With TASK, we obtain for V_O–N complex near the a-HfO$_{2}$/a-SiO$_{2}$ interface (2.7 Å deep in a-HfO$_{2}$, measured from interface 1) (remark: one site in one model; a metastable level in HSE06; the glass itself may hold the carrier; the defect moves or rebonds away from this site; includes a wider rearrangement of the stack; the same calculation in HSE06 missed its lab check) an ε(+3/+2) − E$_{VBM}$, a-HfO$_{2}$ of 0.58 eV and an ε(+2/+1) − E$_{VBM}$, a-HfO$_{2}$ of 0.78 eV.

With TASK, we obtain for substitutional Al on an Hf site near the amorphous HfO$_{2}$/amorphous Al$_{2}$O$_{3}$ interface (within a-HfO$_{2}$, 5.5 Å beyond interface 2, first shell of 6 O) (remark: one site in one model; a metastable level in HSE06; the glass itself may hold the carrier; involves a charge at which the stack's own anions bond to each other; the same calculation in HSE06 missed its lab check) an ε(+1/0) − E$_{VBM}$, a-HfO$_{2}$ of 0.35 eV.